crystal, functional, remark, "adsorption energy at the step foot, relative to the free atom (negative = bound) [eV]"
isolated Mo atom adsorbed at the B-type ledge of Ir(111) (triangular microfacet geometry), r²SCAN+rVV10, this method missed its lab check on metal adatoms; the program warned about an electronic state, -5.899
isolated W atom adsorbed at the B-type ledge of Rh(111) (triangular microfacet geometry), PBEsol, "the same calculation in r2SCAN+rVV10 missed its lab check on metal adatoms; the adatom is metastable, as it's lower once it enters or rearranges the surface", -8.397
isolated Mo atom adsorbed at the B-type ledge of Cu(111) (triangular microfacet geometry), RPBE, "the same calculation in r2SCAN+rVV10 missed its lab check on metal adatoms; the adatom is metastable, as it's lower once it enters or rearranges the surface", -2.737
Ti adatom at a close-packed Mo(110) step, PBEsol, the same calculation in r2SCAN+rVV10 missed its lab check on metal adatoms, -6.459
single Ni adatom at an A step (with a square microfacet) of Co(0001), r²SCAN+rVV10, this method missed its lab check on metal adatoms, -4.583
"a single Ru adatom at an A step (with a square microfacet), with Sb in every third site of its edge, of Ru(0001)", RPBE, "the same calculation in r2SCAN+rVV10 missed its lab check on metal adatoms; the adatom is metastable, as it's lower once it enters or rearranges the surface; functionals disagree on its spin; the added element's arrangement is assumed", -5.646